Calculated properties

Compound	Space group	System	Functional	Remark	Result
ZrNbV4 intermetallic	F-43m	-	mBEEF	-	N(E) within ~0.4 eV of EF 1.470 states/eV per atom
V3Mo2Pd	P4/mmm	-	vdW-DF-cx	-	N(E) within ~0.4 eV of EF 1.042 states/eV per atom
Ti2MoSeTe5	Cm	-	rVV10	-	N(E) within ~0.4 eV of EF 0.825 states/eV per atom
NbWSi3C5	P3m1	neutral V_Nb, cell size N_atoms = 40	HISS+SOC	-	N(E) within ~0.4 eV of EF 0.155 states/eV per atom
WRu2 intermetallic	I4_1/amd	-	MVS	-	N(E) within ~0.4 eV of EF 0.770 states/eV per atom
MoPt3Pd3 intermetallic	P6_3/m	-	HSE	-	N(E) within ~0.4 eV of EF 0.525 states/eV per atom
indium copper manganese sulfide (In2CuMnS4)	I-42m	Al_Mn, 1 out of 4	HSE	-	N(E) within ~0.4 eV of EF 0.230 states/eV per atom; spin polarization near EF -14.10 %; net spin magnetization integrated over the cell 11.71 Bohr magnetons; maximum local spin moment 4.238 Bohr magnetons
Ta2WRu intermetallic	Fm-3m	neutral Ru_W, cell size N_atoms = 32	HSE	-	N(E) within ~0.4 eV of EF 0.284 states/eV per atom
HfPo	P63/mmc	neutral Hf vacancy, 36-atom cell	r²SCAN	-	N(E) within ~0.4 eV of EF 0.493 states/eV per atom
Ta2Fe3Co intermetallic	R-3m	neutral Co_Fe, cell size N_atoms = 24	GGA-PBEsol	-	N(E) within ~0.4 eV of EF 1.251 states/eV per atom; spin polarization near EF -7.22 %; net spin magnetization integrated over the cell 13.17 Bohr magnetons; maximum local spin moment 1.248 Bohr magnetons
TiTaNbMo6 intermetallic	P312	-	r2SCAN+rVV10	-	N(E) within ~0.4 eV of EF 0.678 states/eV per atom
calcium ruthenium iridium silicide (Ca2RuIr3Si4)	P-4m2	neutral Ru_i, cell size N_atoms = 40	r²SCAN	-	N(E) within ~0.4 eV of EF 0.385 states/eV per atom
Ti6NO	R-3	F substituting for O, 1 in 4	HISS	-	N(E) within ~0.4 eV of EF 0.316 states/eV per atom
TaPt2Pd	Pmmn	Hf substituting for Ta, 1 in 8	HSE	-	N(E) within ~0.4 eV of EF 0.346 states/eV per atom
zirconium tungsten molybdenum sulfide (Zr2WMoS8)	Pm	-	HISS	doubtful: the average over energy may be far from the value at the Fermi level itself, and can even change the other way	N(E) within ~0.4 eV of EF 0.280 states/eV per atom
Y3Zr3TaN8	R-3m	Pb substituting for Zr, 1 in 12	SG4	-	N(E) within ~0.4 eV of EF 0.181 states/eV per atom
Zr2N2Te	P-3m1	Nb substituting for Zr, 1 in 12	HISS	-	N(E) within ~0.4 eV of EF 0.095 states/eV per atom
Ti6CuZn intermetallic	P4/mmm	-	r2SCAN+SOC	-	N(E) within ~0.4 eV of EF 1.260 states/eV per atom
LuIrAl	P-62m	-	HISS	-	N(E) within ~0.4 eV of EF 0.445 states/eV per atom
barium strontium germanide (Ba2SrGe6)	Immm	K_Sr, 1 out of 4	WC	-	N(E) within ~0.4 eV of EF 0.284 states/eV per atom
Ag5Cu3 intermetallic	Pmm2	-	HSE	-	N(E) within ~0.4 eV of EF 0.239 states/eV per atom
TaPd5Al intermetallic	P4/mmm	neutral V_Al, cell size N_atoms = 28	MS1	-	N(E) within ~0.4 eV of EF 0.227 states/eV per atom
TaGe2	P3212	Ni substituting for Ge, 1 in 18	AM05	doubtful: the average over energy may be far from the value at the Fermi level itself, and can even change the other way	N(E) within ~0.4 eV of EF 0.344 states/eV per atom
CaAgGe2	Pnma	Hf substituting for Ca, 1 in 8	GAM	-	N(E) within ~0.4 eV of EF 0.280 states/eV per atom